Y3Sc2, (001) thin film, ~8 Å thick ({11-21} of the parent hexagonal lattice) by DFT-HSE06 → density of states within about 0.2 eV of the Fermi level 1.321 states/eV per atom
SnGeSSe3 in P-1, Te substituting for Se (site 1 of 3), 1 in 12 by HSE06+D3(BJ) (remark: doubtful: it includes the strain energy of another functional's geometry) → substitution energy 0.75 eV
orthorhombic RhPt2B in Pmmn, neutral Pt vacancy, 32-site supercell by rev-vdW-DF2 → density of states within about 0.4 eV of the Fermi level 0.709 states/eV per atom
orthorhombic MgPtPdAu in Pmmm, Pb at the Mg position, substituted fraction x = 1/8 by SOGGA11 → density of states within about 0.4 eV of the Fermi level 0.521 states/eV per atom
orthorhombic CaRuGa2 in Pnma by DFT-HSE06 (remark: doubtful: it includes the strain energy of another functional's geometry) → formation energy -0.50 eV per atom
CaLaPd4Ga2, (11-20) film, about 9 Å thick, with Ba for the outermost Ca by DFT-PBEsol → mean distance to the nearest neighbour 2.648 Å, height between the outermost atoms 7.665 Å, distance from a replaced site to the nearest atom of the rest of the film 3.172 Å
tetragonal Sc2Mn2CSi2 in I4/mmm, Nb at the Sc position, substituted fraction x = 1/10 by BEEF-vdW (remark: doubtful: it includes the strain energy of another functional's geometry) → substitution energy 0.50 eV
Pd4In3Al in P4/mmm, neutral Pd-on-In antisite (next to 1 Al, 5 In and 8 Pd), 32-atom cell, from the pure elements by DFT-PBEsol (remark: doubtful) → formation energy 0.27 eV
trigonal TiNbCAs in P-3m1 by DFT-HSE06 → density of states within about 0.4 eV of the Fermi level 0.216 states/eV per atom
monoclinic ordered Sn0.2Ge0.6Si0.2 in Cm, In at the Ge position (site 1 of 6), substituted fraction x = 1/18 by DFT-HSE06 (remark: doubtful: it includes the strain energy of another functional's geometry) → substitution energy 0.81 eV
rhombohedral GaGeSb in R-3m, neutral Ga-on-Sb antisite defect, 24-atom cell, μi = μi(pure element) by DFT-HSE06 (remark: doubtful: it includes the strain energy of another functional's geometry) → formation energy 1.22 eV
monoclinic BaLaF5 in C2/c, Y at the Ba position, substituted fraction x = 1/6 by r2SCAN+D3(BJ) (remark: doubtful: it includes the strain energy of another functional's geometry) → substitution energy 2.77 eV